Simulation summary

Task: estimate the DFT-r2SCAN result for Co<sub>2</sub>In<sub>4</sub>Sc<sub>5</sub> in Pbam, #55.
Answer: elastic constant (C44) 57.0 GPa, elastic constant (C55) 66.4 GPa and elastic constant (C66) 50.1 GPa

Q: What does DFT-r2SCAN give for HgO<sub>6</sub>Pb<sub>2</sub>S in C2, #5?
A: The distance to the next valence band is 0.46 eV.

Q: What does DFT-r2SCAN give for Cd<sub>3</sub>Ge<sub>2</sub>PdY<sub>3</sub> in P-62m, #189?
A: The states at the Fermi level is 0.27 per eV per atom.

Task: estimate the DFT-r2SCAN result for IrRu<sub>2</sub>Sc<sub>3</sub> in P-3m1, #164.
Answer: mean interband ε2 from 800 to 2500 nm 8.0